Simulation summary

ωB97M-V without VV10//ωB97X-D3(BJ) gives gaseous CoS2 (name: cobalt disulfide) (remark: a ground state's spin is unsure) an electric dipole moment of 0.01 D.

ωB97M-V without VV10//ωB97X-D3(BJ) predicts that gaseous GeMe3(NHtBu) (name: (tert-butylamino)trimethylgermane) has an electric dipole moment of 0.56 D.

ωB97X-D3(BJ) gives gaseous RuHCl(CO)4 an electric dipole moment of 4.14 D.

ωB97M-V without VV10//ωB97X-D3(BJ) predicts that gaseous SeEtCl (name: chloro(ethyl)selenium) has an electric dipole moment of 2.37 D.

ωB97X-D3(BJ) gives gaseous Hf(CH2SiH2CH2SiH2Cl)Cp2Cl an electric dipole moment of 4.91 D.

ωB97M-V without VV10//ωB97X-D3(BJ) predicts that gaseous InMe3(NH3) (name: amminetrimethylindium) has an electric dipole moment of 4.11 D.

PBE0-D3(BJ) predicts that gaseous [ZnHF]2 has a molecular dipole moment of 0.00 D, a highest occupied molecular orbital (HOMO) energy of -8.84 eV, a theoretical HOMO/LUMO gap, ΔE<sub>H</sub>-L of 7.98 eV, a ZPE of 45.5 kJ mol⁻¹, a standard molar entropy at 298 K of 330 J/(mol K) and a harmonic frequency of the strongest IR band of 438 cm⁻¹.

PBE0-D3(BJ) predicts that gaseous ScEtCl2 has a molecular dipole moment of 3.04 D, a highest occupied molecular orbital (HOMO) energy of -7.30 eV, a theoretical HOMO/LUMO gap, ΔE<sub>H</sub>-L of 5.12 eV, a ZPE of 170.9 kJ mol⁻¹, a standard molar entropy at 298 K of 382 J/(mol K) and a harmonic frequency of the strongest IR band of 511 cm⁻¹.

PBE0-D3(BJ) gives gaseous CuCp(py) (py: pyridine) a molecular dipole moment of 6.78 D, a highest occupied molecular orbital (HOMO) energy of -5.01 eV, a theoretical HOMO/LUMO gap, ΔE<sub>H</sub>-L of 3.26 eV, a ZPE of 455.8 kJ mol⁻¹, a standard molar entropy at 298 K of 457 J/(mol K) and a harmonic frequency of the strongest IR band of 776 cm⁻¹.

scalar-relativistic r²SCAN predicts that an isolated system of one neutral magnesium atom and one neutral antimony atom (lowest-energy state found, μ > 0 for Sb(δ+) polarity) has a μ(R = 2 Å) of -3.98 D, a μ(R = 2.2 Å) of -4.44 D, a μ(R = 2.4 Å) of -4.70 D and a μ(R = 2.6 Å) of -1.05 D.

ωB97M-V without VV10//ωB97X-D3(BJ) predicts that gaseous SiEt3 (name: triethylsilicon) has an electric dipole moment of 0.68 D.

ωB97M-V without VV10//ωB97X-D3(BJ) predicts that gaseous AlMe(OMe)2 (name: dimethoxo(methyl)aluminium) has an electric dipole moment of 1.09 D.

ωB97X-D3(BJ) predicts that gaseous Mo(OC6H5)(CO)2(NO) has an electric dipole moment of 3.15 D.

scalar-relativistic r²SCAN gives an isolated system of one neutral hydrogen atom and one neutral scandium atom (lowest-energy state found, μ > 0 for Sc(δ+) polarity) a μ(R = 0.25 Å) of 0.10 D, a μ(R = 0.3 Å) of 0.04 D, a μ(R = 0.35 Å) of 0.09 D, a μ(R = 0.4 Å) of 0.74 D, a μ(R = 0.45 Å) of 0.85 D and a μ(R = 0.5 Å) of 0.98 D.

ωB97M-V without VV10//ωB97X-D3(BJ) predicts that gaseous V(OiPr)2 (name: diisopropoxovanadium) has an electric dipole moment of 0.14 D.

ωB97X-D3(BJ) predicts that gaseous Sc(CH3O)Cl2 has an electric dipole moment of 3.62 D.

scalar-relativistic r²SCAN gives an isolated pair of neutral F and Hf atoms (lowest electronic state found, positive if the Hf end is positive) a μ(R = 0.5 Å) of 1.37 D, a μ(R = 0.6 Å) of 1.08 D, a μ(R = 0.7 Å) of 0.37 D, a μ(R = 0.8 Å) of -4.38 D, a μ(R = 0.9 Å) of -3.89 D and a μ(R = 1 Å) of -3.98 D.

ωB97X-D3(BJ) gives gaseous WO2(SiH3)Cl an electric dipole moment of 2.25 D.

ωB97X-D3(BJ) predicts that gaseous W(OSi(OH)(OSiH3)2)Cl4 has an electric dipole moment of 2.04 D.

PBE0-D3(BJ) predicts that gaseous HfBr3 has a μ of 0.01 D, a highest occupied molecular orbital energy of -6.07 eV, a theoretical energy gap between the HOMO and LUMO of 3.65 eV, a zero-point energy of 5.6 kJ mol⁻¹ and a standard molar entropy at 298 K of 375 J/(mol K).

PBE0-D3(BJ) predicts that gaseous [BH2(OMe)]2 has a molecular dipole moment of 0.16 D, a highest occupied molecular orbital (HOMO) energy of -7.53 eV, a theoretical HOMO/LUMO gap, ΔE<sub>H</sub>-L of 7.44 eV, a ZPE of 349.6 kJ mol⁻¹, a standard molar entropy at 298 K of 347 J/(mol K) and a harmonic frequency of the strongest IR band of 2579 cm⁻¹.

scalar-relativistic r²SCAN predicts that an isolated pair of neutral B and Zn atoms (lowest electronic state found, positive if the Zn end is positive) has a μ(R = 0.8 Å) of 0.47 D, a μ(R = 0.9 Å) of 0.61 D, a μ(R = 1 Å) of 0.80 D, a μ(R = 1.1 Å) of 1.02 D, a μ(R = 1.2 Å) of 1.27 D and a μ(R = 1.3 Å) of 1.51 D.

PBE0-D3(BJ) predicts that gaseous Fe(allyl)2 has a molecular dipole moment of 0.64 D, a highest occupied molecular orbital (HOMO) energy of -5.85 eV, a theoretical HOMO/LUMO gap, ΔE<sub>H</sub>-L of 4.95 eV, a ZPE of 368.1 kJ mol⁻¹, a standard molar entropy at 298 K of 365 J/(mol K) and a harmonic frequency of the strongest IR band of 1537 cm⁻¹.

scalar-relativistic r²SCAN predicts that an isolated system of one neutral beryllium atom and one neutral tellurium atom (lowest-energy state found, μ > 0 for Te(δ+) polarity) has a μ(R = 0.9 Å) of 0.98 D, a μ(R = 1 Å) of 0.64 D, a μ(R = 1.1 Å) of -0.01 D, a μ(R = 1.2 Å) of -0.85 D, a μ(R = 1.3 Å) of -1.66 D and a μ(R = 1.4 Å) of -2.33 D.